DFT results

Mo at the Si position (MoSi) in 4H-SiC (4H polytype, charge +1, spin 1/2, on the quasi-cubic site of Si, about Cs symmetry, nucleus: Si with 4 C at 1.87 to 1.90 Å, 3.08 Å from the atom with the most spin, mean of 2 alike) was studied in PBEsol on HSE06 geometries (remark: a mean over unlike nuclei or directions; the isotropic part lacks core polarization), where its isotropic HFCC of ²⁹Si equals -48.2 MHz and its axial component b of the ²⁹Si hyperfine tensor (A∥ = a + 2b) equals -2.64 MHz.